compound  symmetry  case  method  result
In<sub>3</sub>Ga<sub>2</sub>Al<sub>2</sub>P<sub>7</sub>  I-4m2, No. 119  -  PBEsol  lowest ω<sub>opt</sub>(Γ) (< 0 if imaginary) 48.54 cm-1
FrRb<sub>3</sub>I<sub>4</sub>  Cmmm, No. 65  at the lattice parameters of FrK<sub>3</sub>I<sub>4</sub>  r²SCAN+D3(BJ)-ATM  lowest ω<sub>opt</sub>(Γ) (< 0 if imaginary) 15.00 cm-1; one-third of the trace of the high-frequency dielectric tensor 2.839; zero-frequency electronic refractive index (directional average) 1.685
CSi3  P-3m1  -  PET-OMAD-S (machine-learned potential)  lowest ω<sub>opt</sub>(Γ) (< 0 if imaginary) 98.51 cm-1
YScAu<sub>4</sub>  C2/m, No. 12  -  r2SCAN  lowest ω<sub>opt</sub>(Γ) (< 0 if imaginary) 64.75 cm-1
cubic TiS<sub>2</sub>  Fd-3m, No. 227  -  BEEF-vdW  lowest ω<sub>opt</sub>(Γ) (< 0 if imaginary) -85.24 cm-1
Hf3TaO  Pm-3m  -  MACE-MPA-0 (machine-learned potential)  lowest ω<sub>opt</sub>(Γ) (< 0 if imaginary) 106.4 cm-1
Fe<sub>2</sub>In<sub>3</sub>  P-3m1, No. 164  -  HSE06  lowest ω<sub>opt</sub>(Γ) (< 0 if imaginary) 60.16 cm-1
ordered Hg<sub>0.2</sub>Zn<sub>0.8</sub>Te  I-4m2, No. 119  external pressure of 2 GPa  r2SCAN  lowest ω<sub>opt</sub>(Γ) (< 0 if imaginary) 21.20 cm-1
Ca<sub>2</sub>CuNiIn<sub>4</sub>  Amm2, No. 38  -  PBEsol  lowest ω<sub>opt</sub>(Γ) (< 0 if imaginary) 73.72 cm-1
ordered ZnS<sub>0.6</sub>Se<sub>0.2</sub>Te<sub>0.2</sub>  R3m, No. 160  (10-10) plane strained biaxially by +3%  PET-OMat-S (machine-learned potential)  lowest ω<sub>opt</sub>(Γ) (< 0 if imaginary) 34.91 cm-1
LiSbS  P2<sub>1</sub>/m, No. 11  -  MACE-MPA-0 (machine-learned potential)  lowest ω<sub>opt</sub>(Γ) (< 0 if imaginary) 29.21 cm-1
β-MoGe<sub>2</sub>  I4/mmm, No. 139  uniaxially strained by -1.2% along [100]  PBEsol  lowest ω<sub>opt</sub>(Γ) (< 0 if imaginary) 194.4 cm-1
Rb<sub>2</sub>AuBr  Cmcm, No. 63  at the lattice parameters of Rb<sub>2</sub>AuCl  CAM-B3LYP  lowest ω<sub>opt</sub>(Γ) (< 0 if imaginary) 17.74 cm-1
Ge4SnSSe4  R3m  +1.5% uniaxial strain along [1-100]  r2SCAN  lowest ω<sub>opt</sub>(Γ) (< 0 if imaginary) 34.69 cm-1
ordered ZnS<sub>0.8</sub>Te<sub>0.2</sub>  I-4m2, No. 119  -  LDA  lowest ω<sub>opt</sub>(Γ) (< 0 if imaginary) 50.58 cm-1
Ti<sub>3</sub>CoIr<sub>2</sub>Al<sub>6</sub>  Cmmm, No. 65  external pressure of 10 GPa  PET-OMAD-S (machine-learned potential)  lowest ω<sub>opt</sub>(Γ) (< 0 if imaginary) 111.1 cm-1